DFT results

Compound	Case	Method	Remark	Activation barrier from the adsorbed state [eV]
amorphous HfO$_{2}$ with 6.7 OH per 100 Å² of surface	reaction Hf(NEtMe)4 → Hf(NEtMe)3* + NEtMe* (Hf(NEtMe)4 = tetrakis(ethylmethylamido)hafnium), 1.19 nm² supercell	rev-vdW-DF2//r²SCAN+rVV10	r2SCAN+rVV10 missed its lab check on barriers; crowded by its periodic images; includes a rearrangement of the surface; one patch of a glass that a learned potential made	1.41
bare TiN(100) slab	reaction Mo(cht)(CO)3 → Mo(cht)(CO)2* + CO* (Mo(cht)(CO)3 = tricarbonyl(cycloheptatriene)molybdenum) at a full inhibitor layer of acetylacetone (enol) (bound by Hacac → C5H7O2* + ½ H2; 3.4 per nm²), 1.78 nm² supercell	optB88-vdW//r²SCAN+rVV10	not checked against measurements; from a constrained structure, not a true saddle; its electronic state is in doubt	4.42